Calculated properties

When monoclinic Tl2PbZrSe4 [C2/c, No. 15] is calculated with HSE06 hybrid DFT, the calculated band gap is 1.1 eV.
When orthorhombic Cu3NiO6 [Cmmm, No. 65] is calculated with r2SCAN meta-GGA, the volume is 10 Å³/atom.
We ran r2SCAN meta-GGA on a (100)-oriented surface of orthorhombic Fe5Co6Ge [Immm, No. 71] and found that its work function is 4.9 eV.
When the (100) surface of Ag2MgGeO4 [I-4] is calculated with r2SCAN+rVV10, the semilocal electron affinity is 5.90 eV and the semilocal ionisation energy is 6.66 eV.